Calculated properties

When K<sub>3</sub>NaW<sub>2</sub>O<sub>8</sub> (potassium sodium tungsten oxide) (C2/c, monoclinic) is calculated with DFT (r2SCAN), the hydrostatic bulk modulus is 29.0 GPa.
When UHSeBr (R3m) is calculated with r2SCAN+rVV10, the magnetic moment is 0.50 μB/atom.
We ran DFT (r2SCAN) on SrBi<sub>2</sub>TiO<sub>6</sub> (strontium bismuth titanium oxide) (R3, rhombohedral) and found that its nearest neighbours (Ti–O) is 1.89 Å, its nearest neighbours (Bi–O) is 2.20 Å and its nearest neighbours (Sr–O) is 2.39 Å.
When CoRhPd2As2 (P-4m2) is calculated with DFT (r2SCAN), the shear modulus is 46.6 GPa, the Young's modulus is 128 GPa, the Poisson ratio is 0.37, the density is 9.92 g/cm³, the hydrostatic bulk modulus is 169 GPa and the universal anisotropy index is 0.79.
We ran DFT (r2SCAN) on BaNi2Sn (R-3m) and found that its states at the Fermi level is 0.75 per eV per atom.
We ran DFT (r2SCAN) on CaPd<sub>4</sub>ZnSn<sub>2</sub> intermetallic (R-3m, rhombohedral) and found that its absorption of a small sphere in water (400 to 700 nm) is 30 μm²/μm³ and its absorption of a small sphere in water (700 to 1350 nm) is 5.1 μm²/μm³.
When ZrAl2B28 (P1) is calculated with r2SCAN shifted to the HSE06 gap, the refractive index at long wavelengths is 3.74, the electronic permittivity is 14.0, the refractive index at 589 nm is 3.35, the birefringence at long wavelengths is 0.185, the birefringence at 589 nm is 0.262 and the onset of direct absorption at 1 per μm is 0.68 eV.
We ran DFT (r2SCAN) on La<sub>3</sub>AgSn<sub>3</sub> intermetallic (C2/m, monoclinic) and found that its elastic constant (C46) is 1.4 GPa.
When RbZn(SO4)Cl (P21/c) is calculated with DFT (r2SCAN), the hole mass (along b) is 17 m_e and the hole mass (at 23° from the normal to the bc plane) is 20 m_e.
When Ca3Ni2Zn4 (C2/m) is calculated with DFT (r2SCAN), the elastic constant (C44) is 18.1 GPa, the elastic constant (C55) is 10.1 GPa, the elastic constant (C66) is 29.8 GPa, the elastic constant (C15) is 2.1 GPa, the elastic constant (C25) is 2.6 GPa and the elastic constant (C35) is -6.2 GPa.
When Bi<sub>4</sub>SeS<sub>5</sub> (C2/m, monoclinic) is calculated with GW (G₀W₀@r2SCAN), the calculated least direct gap is 1.08 eV, the quasiparticle weight at valence top is 0.73, the quasiparticle weight at conduction bottom is 0.77, the calculated band gap with spin-orbit coupling is 0.50 eV and the calculated least direct gap with spin-orbit coupling is 0.53 eV.
When YRu<sub>2</sub>AlC (yttrium ruthenium aluminum carbide) (Cmcm, orthorhombic) is calculated with DFT (r2SCAN), the field gradient Vzz (Al) is 1.85 ×10²¹ V/m², the field gradient's asymmetry (Al) is 0.32, the quadrupole coupling size (Al) is 6.55 MHz, the highest NQR line (Al) is 1.93 MHz, the field gradient Vzz (C) is -3.14 ×10²¹ V/m² and the field gradient's asymmetry (C) is 0.20.
When La4PtAsTe2 (P2/m) is calculated with r2SCAN+rVV10, the states at Fermi level with spin-orbit coupling is 0.65 per eV per atom.
When In3Te3I (Pnma) is calculated with r2SCAN+rVV10, the electron density of states mass is 0.34 m_e, the effective density of conduction states at 300 K is 5.1e+18 per cm³, the distance to the next conduction band is 0.00 eV, the hole mass is 2.5 m_e, the hole density of states mass is 5.5 m_e and the effective density of valence states at 300 K is 3.2e+20 per cm³.
We ran hybrid DFT (HSE06) on K<sub>2</sub>LiVSe<sub>4</sub> (potassium lithium vanadium selenide) (Fddd, orthorhombic) and found that its calculated least direct gap is 2.03 eV and its calculated band gap with spin-orbit coupling is 2.02 eV.
When CaCd2F6 (P42/mnm) is calculated with DFT (r2SCAN), the hole mass (in the ab plane) is 3.0 m_e and the hole mass (along c) is 3.8 m_e.